NH₃ adlayer on Al-terminated D0_23 ZrAl₃(110), in-plane cell area 1.47 nm² by harmonic free energies on rev-vdW-DF2 (remark: not checked against measurements; rough, and ignores reactions) → θ_eq at 200 °C and 10 Pa NH₃ 0.0 per nm², θ_eq at 300 °C and 10 Pa NH₃ 0.0 per nm², θ_eq at 400 °C and 10 Pa NH₃ 0.0 per nm²